First-principles data

We ran RPBE on r²SCAN+rVV10 geometries on a shorted capacitor of wurtzite AlN (0001) between Pt(111) electrodes (8 cation planes thick, fcc Pt strained to fit the film, single domain, with 1/3 O added for each outermost cation at its top interface, polarized toward the top interface) (remark: the same calculation in HSE06 missed its lab check; an electrode reconstructed; an interface reacted) and found that its electron Schottky barrier height with polarization pointing away from the interface is 3.01 eV, its conduction-band offset from the electrode Fermi level (P toward the interface) is 1.81 eV, its p-type Schottky barrier with polarisation pointing away from the interface is 1.29 eV and its hole Schottky barrier height with polarization pointing toward the interface is 2.49 eV. We ran spin-polarized r²SCAN+rVV10 on geometries relaxed without spin on a wurtzite-phase Al₀.₆₇Sc₀.₃₃N(0001) film with top and bottom VN(001) electrodes shorted together (idealized single-domain stack with sharp interfaces, film of 8 cation planes with minority cations ordered in zigzag chains, its in-plane lattice imposed on VN (NaCl prototype)) (remark: the same calculation in HSE06 missed its lab check; sensitive to spin) and found that its electron Schottky barrier height with polarization pointing away from the interface is 1.62 eV, its conduction-band offset from the electrode Fermi level (P toward the interface) is 0.65 eV, its p-type Schottky barrier with polarisation pointing away from the interface is 1.39 eV and its hole Schottky barrier height with polarization pointing toward the interface is 2.37 eV. When a ferroelectric o-phase (Pca21) ZrO₂ (001) layer between two grounded Ti-terminated TiN (111) contacts (10-cation-layer film, NaCl-type TiN coherently strained to it, single domain, atomically abrupt interfaces, cubic fluorite as the polarization reference) is calculated with RPBE on r²SCAN+rVV10 geometries (remark: the same calculation in HSE06 missed its lab check; a band edge is near the Fermi level in r2SCAN+rVV10, so carriers may spill into the film; electrons in the film probably pin an interface's barrier), the electron Schottky barrier height with polarization pointing away from the interface is 0.79 eV, the conduction-band offset from the electrode Fermi level (P toward the interface) is 0.18 eV, the p-type Schottky barrier with polarisation pointing away from the interface is 3.18 eV and the hole Schottky barrier height with polarization pointing toward the interface is 3.79 eV. We ran HSE06 band edges on the r²SCAN+rVV10 line-up on a metal-ferroelectric-metal stack of (111)-oriented Pca2_1 Hf₀.₅Zr₀.₅O₂ and Ir(111) electrodes at zero bias (6 cation planes thick, ordered alloy, fcc Ir strained to fit the film, abrupt single-domain model, polarization counted from cubic fluorite, with 1/2 O removed and 1/2 N added for each outermost cation at its top interface, polarized toward the top interface) (remark: this method missed its lab check) and found that its electron Schottky barrier height with polarization pointing away from the interface is 2.52 eV, its conduction-band offset from the electrode Fermi level (P toward the interface) is 2.16 eV, its p-type Schottky barrier with polarisation pointing away from the interface is 3.22 eV and its hole Schottky barrier height with polarization pointing toward the interface is 3.58 eV.